Hf3GeO8 (P2/m), neutral Hf vacancy (site 1 of 2), 24-atom cell; r2SCAN meta-GGA; calculated gap between filled and empty levels: 0.531 eV
inverse perovskite Ba3PbO; HSE06 hybrid DFT; calculated gap between filled and empty levels: 0.000 eV
Mg2SiO4 (Fd-3m, No. 227), Bi_Mg center, 25% Bi doping; DD-r²SCANH; calculated gap between filled and empty levels: 2.846 eV; net spin moment of the cell: 1 μB; largest spin moment on one atom: 0.365 μB
RbKSn2Bi2 (P3m1), Te substituting for Bi (site 2 of 2), 1 in 8; rev-vdW-DF2; calculated gap between filled and empty levels: 0.000 eV
KNaMg2Bi2 (P4mm, No. 99), neutral Mg_Na center, 24-atom host supercell; HSE06 hybrid DFT; calculated gap between filled and empty levels: 0.000 eV
Sn2Si2Ge3 (Cm, No. 8), Ga_Sn center (site 2 of 4), 1 out of 12; DFT (PBEsol); calculated gap between filled and empty levels: 0.000 eV
Cd4Hg3Te7 (Cm), As substituting for Te (site 1 of 7), 1 in 21; mBEEF; calculated gap between filled and empty levels: 0.000 eV
In3GaAs4 (P3m1), Sn substituting for Ga, 1 in 4; HSE06 hybrid DFT; calculated gap between filled and empty levels: 0.000 eV